Computed values

Task: estimate the r2SCAN+rVV10 result for an I_{Te} center (next to 3 In, 2 Pb and 1 Th) in ThIn2PbTe4 (space group #10) (1 in 16) (remark: doubtful: it includes the strain energy of another functional's geometry).
Answer: substitutional energy 0.06 eV

Q: What does r²SCAN give for Al substituting for Zn (site 1 of 2) in CdZn2Se3 (space group P3m1) (1 in 8)?
A: The calculated largest eigenvalue gap in the neighborhood of the Fermi level is 1.136 eV and the calculated energy gap between occupied and unoccupied states is 0.000 eV.

Task: estimate the HSE result for an O_{i}^{0} center in KCdN3O6 (space group #146) (33-atom cell).
Answer: calculated largest eigenvalue gap in the neighborhood of the Fermi level 3.985 eV and calculated energy gap between occupied and unoccupied states 3.985 eV

Q: What does AM05+U give for Ba2IrZnO6 (space group Fm-3m) (remark: not the ground state; doubtful: the moment doesn't fit the electron count, so bands are partly filled on this k-mesh)?
A: The highest spin magnetic moment among all atomic sites is 1.225 μ_B.

Q: What does r²SCAN give for BaOsF6 (space group #148)?
A: The calculated bandgap is 0.65 eV.

Task: estimate the r²SCAN result for a Zr_{La} center in MgLaSn (space group #189) (1 in 9).
Answer: unit cell dimension a 7.910 Å, c-axis lattice parameter 4.626 Å, ⟨d_NN⟩ (dopant site, 11-fold coordination) 3.393 Å and ΔV_atom/V_atom -2.761 %

Task: estimate the r2SCAN+rVV10 result for Ir substituting for Ru (6-fold site) in Sc4Ru7Ge6 (space group Im-3m) (1 in 14).
Answer: electronic DOS in a window of about ±0.4 eV centered on the Fermi energy 0.669 states/eV per atom

Q: What does TM give for Ca4Zn2N2BiSb (space group #139)?
A: The mean atomic volume is 20.1 Å^3/atom.

Task: estimate the HSE result for Ti2Pd2Au2InAl (space group P-4m2).
Answer: electronic DOS in a window of about ±0.4 eV centered on the Fermi energy 0.426 states/eV per atom

Task: estimate the GGA-PBEsol result for Ca2Pd2AsP (space group Cm).
Answer: calculated bandgap 0.00 eV

Task: estimate the HSE result for a two-dimensional (2D) nanosheet of BiSbSeTe2 (space group #160) (3 layers).
Answer: calculated minimum direct band gap 0.740 eV

Q: What does AM05 give for Na2YInI6 (space group #146)?
A: The calculated largest eigenvalue gap in the neighborhood of the Fermi level is 2.600 eV and the calculated energy gap between occupied and unoccupied states is 2.600 eV.

Q: What does HSE12s give for the (010) surface plane of Ca5MgS6 (space group #12) (5.9 Å film)?
A: The VBM depth below vacuum is 4.51 eV.

Q: What does PET-OMat-S (machine-learned potential) give for La2Ni2AsP (space group #187)?
A: The E_f is -1.13 eV per atom.

Q: What does MACE-MPA-0 (machine-learned potential) give for MnNi3Zn2 (space group #164)?
A: The incompressibility is 147 GPa.

Q: What does r²SCAN give for Ca2Ni3ZnSi4 (space group P-4m2)?
A: The unit cell dimension a is 3.986 Å and the c-axis lattice parameter is 9.721 Å.

Q: What does GGA-PBEsol give for ZnInPS (space group #160)?
A: The elastic-constant Debye temperature T_D is 310.4 K.

Task: estimate the optB88-vdW result for a two-dimensional (2D) nanosheet of Hf2TiSnS8 (space group #12) (1 layer).
Answer: E_f -1.32 eV per atom

Task: estimate the r2SCAN+SOC result for CsHg2GaSe4 (space group #23) (remark: doubtful: it includes the strain energy of another functional's geometry).
Answer: E_f -0.72 eV per atom

Q: What does r²SCAN give for CoGa2Al6 (space group P-62m)?
A: The unit cell dimension a is 6.833 Å, the c-axis lattice parameter is 3.467 Å, the ρ_calc is 4.267 g/cm3, the mean nearest-neighbour distance is 2.484 Å and the shortest interatomic distance d_min is 2.417 Å.

Q: What does HSE give for the (110) surface plane of Ir5CuAl4 (space group #123) (6.3 Å film)?
A: The vacuum work function is 5.01 eV.

Q: What does r²SCAN give for Ti2Se3 (space group #11)?
A: The shortest interatomic distance d_min is 2.509 Å.

Q: What does SOGGA11 give for a neutral Ag interstitial in Sr2Ag4In3Al (space group P-4m2) (30-atom cell, from the pure elements) (remark: doubtful: it includes the strain energy of another functional's geometry)?
A: The defect formation enthalpy ΔH_f is 1.73 eV.

Q: What does HSE give for the (100) surface plane of BaRuIrAs2 (space group #119) (6.1 Å film)?
A: The electronic DOS in a window of about ±0.2 eV centered on the Fermi energy is 0.334 states/eV per atom.

Q: What does GGA-PBEsol give for a P_{N} center (next to 6 Zr) in HfZr3N4 (space group #123) (1 in 16)?
A: The electronic DOS in a window of about ±0.4 eV centered on the Fermi energy is 0.335 states/eV per atom.

Q: What does mBEEF give for MgIrP (space group #14)?
A: The electronic DOS in a window of about ±0.4 eV centered on the Fermi energy is 0.205 states/eV per atom.

Task: estimate the EAM (force field) result for W3Mo2Ni (space group Amm2).
Answer: mean atomic volume 15.3 Å^3/atom

Q: What does AM05 give for an In_{Ru} center in CsCl-type ruthenium monosilicide (space group #221) (1 in 16)?
A: The electronic DOS in a window of about ±0.4 eV centered on the Fermi energy is 0.280 states/eV per atom.

Task: estimate the r²SCAN result for the (110) surface plane of HfMnIr2 (space group #225) (8.9 Å film).
Answer: mean nearest-neighbour distance 2.672 Å, geometric slab thickness excluding atomic radii 7.028 Å and shortest interatomic distance d_min 2.615 Å

Task: estimate the r2SCAN+rVV10 result for an Ir_{Al}^{0} center (11-fold site) in HfIrAl5 (space group #123) (56-atom cell, from the pure elements).
Answer: defect formation enthalpy ΔH_f -0.25 eV

Task: estimate the HSE06@PBE result for the (100) surface of Ga5PAs4 (space group Imm2) (7.9 Å film).
Answer: VBM depth below vacuum 5.41 eV

Task: estimate the GGA-PBEsol result for a Pd_{Pt} center in Ta4Pt (space group #87) (1 in 5).
Answer: substitutional energy 0.85 eV